Computed values

Calculations on a monoclinic La<sub>3</sub>LuO<sub>6</sub>(010) slab in Cm, No. 8 (5.8 Å slab) with r²SCAN+D3(BJ) (remark: doubtful: it includes the strain energy of another functional's geometry) yield a surface energy of 1.33 J m-2. Calculations on an orthorhombic Hf<sub>3</sub>C<sub>2</sub>N(010) slab in Immm, No. 71 (9.1 Å slab) with SevenNet-0 (machine-learned potential) yield a surface energy of 1.54 J m-2. With PBE+D3(BJ), we obtain for the (100) surface of In2AsSb in Pmn21 (9.1 Å film) (remark: doubtful: it includes the strain energy of another functional's geometry) a surface energy of 0.54 J m-2. Calculations on the (110) surface of TiTaRe2 in Fm-3m (4.5 Å film) with PET-MAD-S 1.6 (machine-learned potential) yield a surface energy of 3.22 J m-2. Calculations on the (111) surface of vacancy-ordered double perovskite Rb2PdCl6 in Fm-3m (22.7 Å film) with SCAN (remark: doubtful: it includes the strain energy of another functional's geometry) yield a surface energy of 0.11 J m-2. With rigid-ion Morse (force field), we obtain for a monoclinic Al<sub>2</sub>GeSiO<sub>7</sub>(010) slab in Cm, No. 8 (11.8 Å slab) a surface energy of 2.48 J m-2. Calculations on a monoclinic Pd<sub>2</sub>Co<sub>3</sub>NiO<sub>6</sub>(100) slab in C2/m, No. 12 (21.4 Å slab) with optB86b-vdW (remark: doubtful: it includes the strain energy of another functional's geometry) yield a surface energy of 1.41 J m-2. Calculations on a rhombohedral HfNbCN(11-20) slab in R3m, No. 160 (7.9 Å slab) with PBE (remark: doubtful: it includes the strain energy of another functional's geometry) yield a surface energy of 2.98 J m-2. Calculations on the (101) surface of RhPt in P4/mmm (11.3 Å film) with MACE-MPA-0 (machine-learned potential) yield a surface energy of 1.79 J m-2. Calculations on a monoclinic Ta<sub>2</sub>TiVC<sub>4</sub>(010) slab in C2/m, No. 12 (7.7 Å slab) with r2SCAN (remark: doubtful: it includes the strain energy of another functional's geometry) yield a surface energy of 3.51 J m-2. With PBE, we obtain for a monoclinic Al<sub>2</sub>PAs(010) slab in Cm, No. 8 (6.0 Å slab) a surface energy of 0.85 J m-2. With PET-MAD-S 1.6 (machine-learned potential), we obtain for an AlN(10-10) slab (10.8 Å slab) a surface energy of 2.37 J m-2. With r2SCAN, we obtain for the (111) surface of Mo in Im-3m (9.9 Å film) a surface energy of 3.23 J m-2. When Mo (Im-3m) is measured, the mean surface energy is 2.6 J/m². Calculations on the (110) surface of PtNiSi in F-43m (5.8 Å film) with PBEsol yield a surface energy of 1.71 J m-2. With vdW-DF-C09, we obtain for an InSb(110) slab (6.9 Å slab) a surface energy of 0.56 J m-2. Calculations on an orthorhombic Ta<sub>2</sub>VC<sub>3</sub>(010) slab in Immm, No. 71 (8.7 Å slab) with PBE (remark: doubtful: it includes the strain energy of another functional's geometry) yield a surface energy of 1.45 J m-2. Calculations on a trigonal InGaSb<sub>2</sub>(11-20) slab in P3m1, No. 156 (4.5 Å slab) with PBEsol yield a surface energy of 0.37 J m-2. Calculations on a tetragonal GaPO<sub>4</sub>(100) slab in I-4, No. 82 (7.5 Å slab) with PET-OMat-S+D3(BJ) (machine-learned potential) yield a surface energy of 0.98 J m-2. With PBE, we obtain for a trigonal WMoN<sub>2</sub>(11-20) slab in P3m1, No. 156 (8.7 Å slab) (remark: doubtful: it includes the strain energy of another functional's geometry) a surface energy of 1.28 J m-2. With MACE-MPA-0 (machine-learned potential), we obtain for the (110) surface of YAuPb in F-43m (9.5 Å film) a surface energy of 0.85 J m-2. With r2SCAN, we obtain for an orthorhombic WRuO<sub>4</sub>(010) slab in Cmmm, No. 65 (3.4 Å slab) (remark: doubtful: it includes the strain energy of another functional's geometry) a surface energy of 0.95 J m-2. Calculations on a trigonal In<sub>2</sub>PSb(11-20) slab in P3m1, No. 156 (8.7 Å slab) with PET-MAD-S 1.6 (machine-learned potential) yield a surface energy of 0.40 J m-2. With WC, we obtain for an orthorhombic LaSb<sub>2</sub>(110) slab in Cmce, No. 64 (6.6 Å slab) (remark: doubtful: it includes the strain energy of another functional's geometry) a surface energy of 0.83 J m-2. With r2SCAN, we obtain for a monoclinic TaVO<sub>5</sub>(010) slab in P2<sub>1</sub>/m, No. 11 (3.7 Å slab) a surface energy of 0.60 J m-2.